hydroxyl-covered monoclinic HfO₂(1̄11) with OH densities of 2.3 nm⁻² (terminal) and 2.3 nm⁻² (bridging), C atom (in C13H17HfO; bonded to 3 H and O) of the adsorbed product of the step O-H* + Hf(MeCp)2Me(OMe) → O-Hf(MeCp)2(OMe)* + CH4, coverage 0.76 per nm² | r2SCAN on r2SCAN+rVV10 geometries (remark: the product may have lower forms) | C Bader charge (ground state) 0.45 e | Bader atomic charge q(C) in the core-hole final state, hole charge counted -0.62 e | Bader electrons gained by the adsorbate upon core-hole creation (overestimates the charge transfer) 0.15
amorphous Al₂O₃ with 7.2 OH/nm², reaction [C6H5S]* + MoO2Cl2 → Cl* + [C6H5S]MoO2Cl at a full inhibitor layer of benzenethiol (bound by PhSH + OH* → C6H5S* + H2O; 2.7 per nm²), 1.11 nm² cell | rev-vdW-DF2//r2SCAN+rVV10 (remark: not checked against measurements; from a constrained structure, not a true saddle; one patch of a glass that a learned potential made; the slab has a lower form) | transition-state energy referenced to the reactants at infinite separation -0.78 eV | barrier height measured from the adsorbed state 0.23 eV
InGaZnO₄ quenched into the amorphous state at 3 K ps⁻¹, Zn atom (bonded to 5 O at 1.97 to 2.34 Å), defect-free, quenched sample 7 | HSE06 on r2SCAN geometries (remark: such values missed their lab check; a learned potential made the glass) | C_Q (e²qQ/h) of ⁶⁷Zn 8.5 MHz
surface reaction BO(ads) → B(ads) + O(ads) on W(110) | rev-vdW-DF2 (remark: not checked against measurements) | Δ_rE for separately adsorbed species -0.43 eV
amorphous In₂O₃, O atom (bonded to 4 In; 3.08 Å from the defect) at an O vacancy (charge +2; the missing O was bonded to 3 In; nearest metals In at 2.1 Å, In at 2.1 Å, In at 2.3 Å, In at 3.5 Å and In at 3.6 Å) | r²SCAN (remark: not checked against measurements; a learned potential made the glass; includes a lasting rearrangement of the glass; without the cell's charged background, about 0.2 eV higher per unit of positive charge; with the core hole its sign may differ) | O 1s binding energy shift without final-state effects, relative to the O average in the defect-free film 0.36 eV | initial-state ΔBE(O 1s) vs. the same atom without the defect 0.25 eV
reaction [Co(C₂H₃N₃)(H₂O)₅]²⁺ + C₂H₃N₃ ⇌ [Co(C₂H₃N₃)₂(H₂O)₄]²⁺ + H₂O in aqueous solution, ligand, in any protonation state: 1,2,4-triazole | r2SCAN-D4/SMD//B3LYP-D4 with 12 explicit outer waters (remark: the same calculation in ωB97M-V/SMD missed its lab check; the method's mean absolute error on like measurements is 1.9 log units) | log K for binding at 25 °C 3.6
reaction CH₃OH* → CH₃* + OH* on Ru/Si-terminated CsCl-type RuSi(110) | r2SCAN+rVV10//rev-vdW-DF2 (remark: the same calculation in rev-vdW-DF2 missed its lab check) | E_a from the adsorbed reactant 1.52 eV | energy of the activated complex relative to the reactant in the gas phase 0.81 eV
second transition state in the aqueous cleavage of the Si-N bond of Si(OH)3-N(SiH3)2 (a cluster model of silicon nitride) by HF with H3O⁺, 3 further explicit waters, etchant at 1 mol/L, its parts already together, associative path; at this point: Si-N breaks | B3LYP-D4/C-PCM | distance between the central Si and the leaving N 2.426 Å | modulus of the imaginary frequency ω_i 178 cm-1
gaseous NiOF⁺, quintet, cation of: fluorooxonickel | ωB97X-D3(BJ) (remark: a ground state's spin is unsure) | stockholder (Hirshfeld) charge on Ni 0.92 e | stockholder (Hirshfeld) charge on O 0.23 e | stockholder (Hirshfeld) charge on F -0.16 e | unpaired spin population on nickel from Hirshfeld analysis 1.90 | unpaired spin population on oxygen from Hirshfeld analysis 1.81 | unpaired spin population on fluorine from Hirshfeld analysis 0.29
NiAs-type VP (P63/mmc) | r2SCAN+rVV10//rev-vdW-DF2 (remark: not checked against measurements) | free energy of formation from the elements (solid V + black phosphorus) at 200 °C, harmonic approximation -0.868 eV per atom | free energy of formation from the elements (solid V + black phosphorus) at 300 °C, harmonic approximation -0.860 eV per atom | free energy of formation from the elements (solid V + black phosphorus) at 400 °C, harmonic approximation -0.851 eV per atom
bare RuAl(110), surface Ru atom (bonded to 6 Al and 4 Ru, and to I of the adsorbate; level with the adsorbate-free surface's top heavy atom; one of 4 alike) beside intact adsorbed TiI4, coverage 1.00 per nm² | r2SCAN on r2SCAN+rVV10 geometries (remark: partly dissociated, with a bond stretched by over 18%; at best metastable, as a reacted form is lower) | Ru Bader charge (ground state) -1.78 e | Bader atomic charge q(Ru) in the core-hole final state, hole charge counted -1.61 e | peak-to-peak variation of the initial-state ruthenium 3d5/2 shift among like atoms 0.17 eV
wurtzite GaN with 33.3% Y on the cation sublattice, (0001) film at -1% biaxial strain, one quasi-random Ga32Y16N48 cell, uniform polarization reversal through the layered hexagonal structure | r²SCAN (remark: not checked against measurements) | energy barrier to polarisation reversal, ΔE_b 358.7 meV per formula unit | total energy change on polarization reversal with the dopant configuration frozen 1.1 meV per formula unit